{"compound": "SiCl(CH3)2 on Ni(111)", "method": "rev-vdW-DF2", "closest Si(ads)–Ni(surf) contact [Å]": 2.20, "closest Cl(ads)–Ni(surf) contact [Å]": 2.34, "internal C-Si bond length of the adsorbate [Å]": 1.88, "internal Si-Cl bond length of the adsorbate [Å]": 2.23}
{"compound": "SiH2F2–NiSi(010) adsorption system (nickel/silicon surface termination, Miller indices in the b < a < c setting)", "method": "rev-vdW-DF2", "closest Si(ads)–Ni(surf) contact [Å]": 2.25, "closest H(ads)–Ni(surf) contact [Å]": 1.60, "maximum F-Si bond length within the adsorbate [Å]": 1.61, "maximum Si-H bond length within the adsorbate [Å]": 1.70}